Compound & Symmetry & Method & Result \\
\hline
cubic MnZrF6 & Fm-3m & r2SCAN+U fit to orders & spin-wave bandwidth from exchange constants fitted to magnetic orderings 0.000 meV; paramagnetic Curie temperature θ_p by total-energy mapping of magnetic orders -5 K; mean-field T_N from exchange constants fitted to magnetic orderings 3 K \\
Sc2Zr11Al3 & I4/mmm & r2SCAN meta-GGA & total magnetic moment per atom 0.00 μ_B/atom \\
lithium aluminum ditelluride (LiAlTe2) & I-42d & HSE06 hybrid DFT & computed E_g (direct) 3.12 eV; ρ 4.01 g cm⁻³; energy relative to competing phases -68 meV/atom \\
Ba2MnFeO6 & P4/mmm & r2SCAN meta-GGA & volume per atom 12.1 Å3/atom \\